Si dangling bond (backed by three O) with Sb in place of the Si near the interface of SiO2 on Si0.5Ge0.5(001) strained to Si, in the amorphous SiO<sub>2</sub>, 3.2 Å away from interface 2 / HISS (remark: one site in one model; not checked against measurements) / passivation reaction energy (negative if exothermic) exchanging atoms with rhombohedral Sb and Si (Fermi level at mid-gap of Si0.5Ge0.5) 1.62 eV